| Compound | Symmetry | Case | Theory | Result |
|---|---|---|---|---|
| TaRu | P4/mmm | +0.75% uniaxial strain along [001] | WC | N(E) within ~0.2 eV of EF 1.012 states/eV per atom; average Fermi velocity 4.854 10⁵ m/s |
| hexagonal MoVS₂Se₂ | No. 187 | - | rVV10 | formation enthalpy -0.78 eV/atom |
| TaWSe5 | C2/c | - | PBEsol | average volume per atom 24.4 Å³ per atom |
| rhombohedral Ru-Ir-Ga compound Ru₃IrGa₄ | No. 166 | - | r2SCAN | D_calc 11.84 g/cm^3; avg. NN distance rNN 2.589 Å; lattice parameter along the a axis 4.249 Å; c 20.84 Å; ⟨d⟩ from the Ir site to its 14 NNs 2.777 Å |